First-principles data

aqueous-phase [Ti(C₆H₄O₂)(OH)₃(H₂O)]−, distorted octahedral, singlet, ligand bound by 2 phenolic O; ligand, in any protonation state: catecholate by B3LYP-D4/C-PCM with no outer waters -> shortest bond length from Ti to the ligand's phenolic O 1.979 Å, longest bond length from Ti to the ligand's phenolic O 2.016 Å, shortest Ti–OH bond length 1.874 Å, maximum Ti–O bond length to a hydroxide ligand 1.886 Å, Ti–OH2 bond length 2.372 Å